Simulation summary

[HISS] Co (P4132), -1.2% biaxial strain in the (001) plane: net moment = 1.8 μB/atom; vs expt.: unstrained Co (close-packed): saturation moment per atom = 1.7 μB
[r2SCAN+SOC] RhSn2 (Cmce) (remark: doubtful: the average over energy may be far from the value at the Fermi level itself, and can even change the other way): density of states within about 0.4 eV of the Fermi level = 0.354 states/eV per atom
[PET-OMat-S (machine-learned potential)] PtPd₆Ag intermetallic (P4/mmm): lowest optical phonon at the zone centre (negative if imaginary) = 88.93 cm⁻¹
[vdW-DF3-opt2] MgPtNiIn intermetallic (F-43m), under uniaxial strain of +1% in the [111] direction: density of states within about 0.2 eV of the Fermi level = 0.509 states/eV per atom, mean Fermi velocity = 6.759 10⁵ m/s, energy relative to the unstrained cell = 0.762 meV/atom, uniaxial stress, positive in tension = 1.661 GPa
[r2SCAN] Ti₂TaAlIr₄Pt₈ (Fmm2): density = 18.38 g/cm³, mean distance to the nearest neighbour = 2.709 Å, lattice constant a = 7.737 Å, lattice constant b = 7.842 Å, lattice constant c = 15.69 Å, mean distance from the Pt site to its 12 nearest neighbours = 2.767 Å
[PBEsol] Fe₅Co₂Sn intermetallic (I4/mmm) (remark: without LO-TO splitting): top optical phonon = 292 cm-1
[PET-OMat-S (machine-learned potential)] Pt₇Ni₅ intermetallic (Pmm2) (remark: without LO-TO splitting): top optical phonon = 249 cm-1
[r2SCAN] ReFe4Co4Ni (P4mm) (remark: doubtful): refractive index at 589 nm = 3.321, extinction coefficient at 589 nm = 3.681